DFT results

We ran DFT (r2SCAN) on TiSi2N4(02-21) surface in #148 and found that its surface energy is 2.25 J/m2.
We ran r2SCAN+rVV10 on SiB4CP4(101) surface in #8 (remark: may be polar) and found that its surface energy is 2.94 J/m2.
We ran r2SCAN+rVV10 on Si3Te4(0001) surface in #166 and found that its surface energy is 0.18 J/m2.
We ran DFT (r2SCAN) on CuAu3(111) surface in #217 and found that its surface energy is 0.98 J/m2.
We ran r2SCAN+rVV10 on Rb4Sc3Sb3Se8(01-16) surface in #164 and found that its surface energy is 0.38 J/m2.
We ran DFT (r2SCAN) on Nb6PdAu(111) surface in #200 and found that its surface energy is 2.30 J/m2.
When MgCdTe2(100) surface in #122 is calculated with r2SCAN+rVV10, the surface energy is 0.51 J/m2.
We ran DFT (r2SCAN) on CaNi2Zn3(11-20) surface in #191 (no spin) and found that its surface energy is 1.29 J/m2.
We ran r2SCAN+rVV10 on Tl2HfO3(102) surface in #62 and found that its surface energy is 0.43 J/m2.
We ran DFT (r2SCAN) on the (101) surface of CuAl2PN4 in I-42m and found that its surface energy is 2.29 J/m2.
When BaSrAg4Si2S8(101) surface in #16 is calculated with r2SCAN+rVV10 (remark: perhaps lowered by a distortion), the surface energy is 0.68 J/m2.
We ran DFT (r2SCAN) on a (221) slab of polarite (PdBi) and found that its surface energy is 0.64 J/m2.